DFT results

HSE06 predicts that a Nb dopant on a Hf site (Nb(Hf)) in Hf16.67O66.67Si16.67 glass (site-to-site average) (remark: this method failed its lab check; a learned potential made the glass) has an effective Hubbard U in charge state 0 of 0.98 eV.

HSE06 predicts that Re on Si's site in amorphous Si2N2O (mean over sites) (remark: this method failed its lab check in oxides; a learned potential made the glass; only 3 of 6 sites gave a value) has an effective Hubbard U in charge state +1 of 1.51 eV.